Compound & Symmetry & System & Theory & Remark & Result \\
\hline
Ra2Ba2O(O2)3 & P4/nmm & (001) surface & band alignment in G0W0 (on r²SCAN's bands) & from the mean of two faces 0.5 eV apart & ionisation energy by G0W0 at the most stable face 4.74 eV; electron affinity by G0W0 0.93 eV \\
Ba3AlHO4 & Pnma & (010) surface & band alignment in G0W0 (on r²SCAN's bands) & about 0.5 eV more on a face of like energy & ionisation energy by G0W0 at the most stable face 4.78 eV; electron affinity by G0W0 -1.55 eV \\
(0001)-oriented Si9C9F surface & P-3m1 & - & band alignment in G0W0 (on r²SCAN's bands) & - & ionisation energy by G0W0 at the most stable face 8.61 eV; electron affinity by G0W0 5.90 eV \\
(0001)-oriented Ba3(AsO4)2 surface & R-3m & - & G0W0@r²SCAN, with the vacuum from r²SCAN & - & ionisation energy by G0W0 at the most stable face 6.42 eV; electron affinity by G0W0 at the most stable face -0.91 eV \\
(0 1 0)-oriented Li2Si4O9 surface & Ccc2 & - & band alignment in G0W0 (on r²SCAN's bands) & - & ionisation energy by G0W0 at the most stable face 9.27 eV; electron affinity by G0W0 at the most stable face 0.04 eV \\
(10-10)-oriented stillwellite-type BaBPO5 surface & - & - & band alignment in G0W0 (on r²SCAN's bands) & - & ionisation energy by G0W0 at the most stable face 9.13 eV; electron affinity by G0W0 at the most stable face 0.12 eV \\
Sr2AlSi2O6N & P-421m & (001) surface & band alignment in G0W0 (on r²SCAN's bands) & - & ionisation energy by G0W0 at the most stable face 4.14 eV; electron affinity by G0W0 at the most stable face -2.62 eV \\
(1 1 0)-oriented Cs6ZrTeF8 surface & Fm-3m & - & band alignment in G0W0 (on r²SCAN's bands) & about 1.5 eV more on a face of like energy; the crystal distorts in a learned potential & ionisation energy by G0W0 at the most stable face 3.34 eV; electron affinity by G0W0 -0.96 eV \\
scheelite-type SrMoO4 & I41/a & (001) surface & band alignment in G0W0 (on r²SCAN's bands) & - & ionisation energy by G0W0 at the most stable face 8.65 eV; electron affinity by G0W0 at the most stable face 2.45 eV \\
(0 1 0)-oriented ordered Ga0.5Al1.5O3 surface & Pna2_1 & - & G0W0@r²SCAN, with the vacuum from r²SCAN & about 1.1 eV less on a face of like energy; a learned potential puts a cut that couldn't be used 0.34 J/m² lower & ionisation energy by G0W0 at the most stable face 10.10 eV; electron affinity by G0W0 at the most stable face 2.89 eV \\
Rb2BaHfO4 & P2/c & (10-1) surface & band alignment in G0W0 (on r²SCAN's bands) & - & ionisation energy by G0W0 at the most stable face 4.82 eV; electron affinity by G0W0 -0.32 eV \\
(1 0 0)-oriented Ac4Si2PO8Cl surface & P2_1/m & - & band alignment in G0W0 (on r²SCAN's bands) & - & ionisation energy by G0W0 at the most stable face 4.86 eV; electron affinity by G0W0 1.21 eV \\